Simulation summary

With r2SCAN, we obtain for dissolved Hf in Pd2Si (space group P-62m) (rich limits set by the pure elements or spontaneous vacancies, ignoring other compounds) (remark: this method missed its lab check; this route is in doubt) an equilibrium activation energy of diffusion by Pd vacancies, from its most stable site (Pd-rich) of 4.45 eV and an equilibrium activation energy of diffusion by Pd vacancies, from its most stable site (Si-rich) of 1.76 eV.